Simulation summary

crystal, case, functional, remark, result
the reaction RhCl(CO)2* → RhCl(CO)* + CO* on Al/Rh-terminated RhAl(110), -, r2SCAN+rVV10//rev-vdW-DF2, this method puts whole depositions too far uphill, energy of reaction with all species adsorbed separately -0.71 eV
surface reaction AlHF_ads → AlF_ads + H_ads on single-crystal W(110), -, rev-vdW-DF2, this method puts whole depositions too far uphill, energy of reaction with all species adsorbed separately -0.16 eV
surface reaction CCHCH2CCCH2CHC_ads → CCHCH2CCCHCHC_ads + H_ads on single-crystal Ir(211), -, optB88-vdW//rev-vdW-DF2, not checked against measurements, energy of reaction with all species adsorbed separately -0.62 eV
a-Si3N4 slab terminated by NH2 (4.3 nm⁻²) and NH (4.3 nm⁻²), "reaction N-H* + Ru(tmm)(CO)3 → N-Ru(CO)3(tmm·H)* (Ru(tmm)(CO)3 = tricarbonyl(trimethylenemethane)ruthenium) at a full inhibitor layer of dichlorodimethylsilane (bound by SiMe2Cl2 + H* → SiC2H6Cl* + HCl; 2.6 per nm²), simulation cell cross-section 1.16 nm²", ωB97M-V//r2SCAN+rVV10, not checked against measurements; its edge-sharing tetrahedra may be unusually reactive; one patch of a glass that a learned potential made; the slab has a lower form, energy change of reaction from isolated reactants to adsorbed products 1.90 eV
amorphous SiO2 with 4.1 OH per nm², "reaction [C2F3O2]* + Ru(EtCp)2 → EtCp* + [C2F3O2]Ru(EtCp) (Ru(EtCp)2 = bis(ethylcyclopentadienyl)ruthenium) at a full inhibitor layer of CF3COOH (bound by CF3COOH + OH* → C2O2F3* + H2O; 3.4 per nm²), 1.45 nm² cell", optB88-vdW//r2SCAN+rVV10, not checked against measurements; one patch of a glass that a learned potential made; the slab has a lower form, "energy change of reaction from isolated reactants to adsorbed products 1.49 eV; overall reaction energy, separated reactants to separated products 2.21 eV"
reaction Mo(N(CH3)2)2* + O* → Mo(CH3NCH2)(N(CH3)2)* + OH* on Mo(110), -, RPBE//rev-vdW-DF2, this method puts whole depositions too far uphill, energy of reaction with all species adsorbed separately 0.56 eV
dissociation of adsorbed HCO into CO* and H* on Si-terminated t-MoSi2(112) (tetragonal), -, rev-vdW-DF2, not checked against measurements, energy of reaction with all species adsorbed separately 0.17 eV
CH3CH2CH2(a) → CH3CHCH2(a) + H(a) on the Si-terminated (110) face of Mo3Si, -, r2SCAN+rVV10//rev-vdW-DF2, not checked against measurements, energy of reaction with all species adsorbed separately 0.78 eV
amorphous HfO2 film surface with an areal OH density of 6.7/nm², "reaction [C6H13S]* + HfCp(NMe2)3 → NMe2* + [C6H13S]Hf(C5H5)(NMe2)2 (HfCp(NMe2)3 = (cyclopentadienyl)tris(dimethylamido)hafnium) at a full inhibitor layer of hexanethiol (bound by HexSH + OH* → C6H13S* + H2O; 4.2 per nm²), simulation cell cross-section 1.19 nm²", HSE06-D3(BJ)//r2SCAN+rVV10, not checked against measurements; one patch of a glass that a learned potential made; other bonds change too; the separated products may be too high, "overall reaction energy, separated reactants to separated products 1.08 eV"
the reaction SiBr3Cl* → SiBr3* + Cl* on Si-terminated C54-TiSi2(111), -, r2SCAN+rVV10//rev-vdW-DF2, not checked against measurements, energy of reaction with all species adsorbed separately -0.75 eV
elementary step CHCHCHC* + * → CHCHC* + CH* on Pt(111), -, rev-vdW-DF2, not checked against measurements, energy of reaction with all species adsorbed separately -0.14 eV
the reaction Ru(OH)* + H* → Ru* + H2O* on Ru(10-11), -, RPBE//rev-vdW-DF2, this method puts whole depositions too far uphill, energy of reaction with all species adsorbed separately 1.00 eV
Ni–ligand bond scission on Al/Ni-terminated NiAl(110) (Ni(cyclo[C(CHCH3)CHCHCHCH])* → Ni* + cyclo[C(CHCH3)CHCHCHCH]*), -, RPBE//rev-vdW-DF2, this method puts whole depositions too far uphill, energy of reaction with all species adsorbed separately 1.38 eV
surface reaction ScI3* + AlI2* ⟶ AlI3* + ScI2* on the Al/Sc-terminated Al3Sc(111) slab, -, rev-vdW-DF2, this method puts whole depositions too far uphill, energy of reaction with all species adsorbed separately 0.71 eV
CH3C(CH3)NCCH2(a) → CH3C(CH2)NCCH2(a) + H(a) on the Si-terminated (111) face of CoSi2, -, rev-vdW-DF2, not checked against measurements, energy of reaction with all species adsorbed separately 0.15 eV
otherwise clean Si(001)-(2×1) with a Ge top layer, "reaction PH* → P* + H* (decomposition of an adsorbed fragment; the group's H moves to a surface Ge atom that is bonded to its site) bridging neighbouring atoms of two dimers in one row (Ge and Ge), periodic surface cell, 2.36 nm²", rev-vdW-DF2//r2SCAN+rVV10, not checked against measurements; the surface rearranged as it relaxed, "E_rxn to the product, at the best site located -0.67 eV"
"clean, stepped (001) surface of silicon (2×1, SB steps, rebonded edge)", "reaction GeH2(g) → GeH2* (addition to dangling bonds; the Ge atom bridges the two sites) at the two atoms of the upper terrace's last dimer (bare Si and bare Si), periodic surface cell, 4.73 nm²", HSE06-D3(BJ)//r2SCAN+rVV10, "not checked against measurements; other bonds change too; the product isn't quite the equation's; the steps were kept buckled, though a level form with spins is lower in some methods", "energy of reaction, from isolated reactants to product -2.87 eV"
surface reaction CFCO_ads → CCO_ads + F_ads on single-crystal Cu(111), -, rev-vdW-DF2, not checked against measurements, energy of reaction with all species adsorbed separately -1.49 eV
amorphous Al2O3 film surface with an areal OH density of 7.2/nm², "reaction O-H* + PCl3 → O-PCl2* + HCl, simulation cell cross-section 1.11 nm²", rev-vdW-DF2//r2SCAN+rVV10, not checked against measurements; one patch of a glass that a learned potential made; other bonds change too; the slab has a lower form, "energy change of reaction from isolated reactants to adsorbed products -1.49 eV; overall reaction energy, separated reactants to separated products -1.03 eV; E_des of the gaseous product 0.45 eV"
dissociation of CHOH* into CH* and OH* on Mo/N-terminated β-Mo2N(001), -, RPBE//rev-vdW-DF2, not checked against measurements; the program warned about an electronic state, energy of reaction with all species adsorbed separately -1.69 eV
"disordered RuO2 layer on Ru(0001), with 3.8 OH per nm² (a model of ruthenium's native oxide)", "reaction Hf(NMe2)4 → C8H23HfN4* + H* (by C-H scission; Hf(NMe2)4 = tetrakis(dimethylamido)hafnium), 1.57 nm² cell", RPBE//r2SCAN+rVV10, not checked against measurements; its electronic state is in doubt; one patch of a glass that a learned potential made; other bonds change too, adsorbed-product state energy with respect to the isolated reactants (with annealing of the surface) 0.45 eV
the reaction CO2* → CO* + O* on Rh(111) precovered with 6.0 O per nm², 1.01 nm² cell, rev-vdW-DF2, not checked against measurements, energy of reaction with all species adsorbed separately -0.09 eV
bare (100) face of TiN, "reaction Ru(chd)(CO)3 → RuC9H8O3* (in which its C bonds to the surface's N; Ru(chd)(CO)3 = tricarbonyl(1,3-cyclohexadiene)ruthenium), simulation cell cross-section 1.16 nm²", r2SCAN+rVV10, not checked against measurements, energy change of reaction from isolated reactants to adsorbed products -1.43 eV
*AlClI → *AlCl + *I on the Al/Co-terminated CoAl(110) facet, -, RPBE//rev-vdW-DF2, this method puts whole depositions too far uphill; a bond is so stretched that an adsorbate may be little more than its pieces, energy of reaction with all species adsorbed separately -0.20 eV
the reaction Al(Me-amd)(C2H5)2* → Al(C2H5)2* + Me-amd* on Al-terminated θ-CuAl2(001), "Me-amd: N,N'-dimethylacetamidinate", RPBE//rev-vdW-DF2, this method puts whole depositions too far uphill, energy of reaction with all species adsorbed separately -0.27 eV
CH3CHCH(a) → CH2CHCH(a) + H(a) on the Si-terminated (111) face of NiSi2, -, RPBE//rev-vdW-DF2, not checked against measurements, energy of reaction with all species adsorbed separately 0.33 eV
clean (110)-oriented GaSb surface, "reaction Te (adatom) + Sb (top layer) → Te (top layer) + Sb (adatom) (an adatom's exchange into the top layer), periodic surface cell, 1.58 nm²", HSE06-D3(BJ)//r2SCAN+rVV10, not checked against measurements, energy of reaction 0.17 eV
the reaction Al(CH3)2ClF* → Al(CH3)ClF* + CH3* on Al-terminated RuAl(100), -, r2SCAN+rVV10//rev-vdW-DF2, this method puts whole depositions too far uphill, energy of reaction with all species adsorbed separately -0.07 eV
reaction Al(C2H5)(Cp)* → Al(C2H5)* + (Cp)* on Al-terminated γ-TiAl(110), -, optB88-vdW//rev-vdW-DF2, this method puts whole depositions too far uphill, energy of reaction with all species adsorbed separately -0.23 eV
"amorphous MoO3 slab with a surface OH density of 4.1 per nm², modeling the native oxide on molybdenum", "reaction O-H* + Ru(C6H6)(chd) → O-Ru(chd)(C6H6·H)* (Ru(C6H6)(chd) = (benzene)(1,3-cyclohexadiene)ruthenium), simulation cell cross-section 1.46 nm²", optB88-vdW//r2SCAN+rVV10, not checked against measurements; one patch of a glass that a learned potential made, energy change of reaction from isolated reactants to adsorbed products -1.41 eV
clean Ge(001)-(2×1) apart from the reaction site, "reaction SiCl2* → SiCl* + Cl* (decomposition of an adsorbed fragment; the group's Cl moves to a surface Ge atom that is bonded to its site) bridging neighbouring atoms of two dimers in one row (Ge and Ge), periodic surface cell, 2.56 nm²", RPBE//r2SCAN+rVV10, not checked against measurements, energy of reaction 0.15 eV
reaction Ir(EtCp)(cod)* → Ir(cyclo[C(CHCH3)CHCHCHCH])(cod)* + H* on Si-terminated IrSi(011) (axes b < a < c), "cod: 1,5-cyclooctadiene", r2SCAN+rVV10//rev-vdW-DF2, this method puts whole depositions too far uphill, energy of reaction with all species adsorbed separately -1.54 eV